Computed values

Calculations on the band of the torsion of OH bonded to Hf (one mode per cell) at the reacting site after the step Hf-O-H* + AlMe3 → Hf-O-AlMe2* + CH4 (earlier: HfCl4 binds at O-H and loses Cl as HCl, then H2O replaces the grafted group's Cl with OH, releasing HCl (three times)) on α-cristobalite SiO2(101) with 4.9 single silanols per nm² (1.6 nm² cell) with DFT-PBEsol (remark: not checked against measurements; the product may have lower forms; less sure, as it couples to atoms that were held; rough, from few k-points) yield an I$_{IR}$ per cell (in-plane, x + y) of 35 km/mol.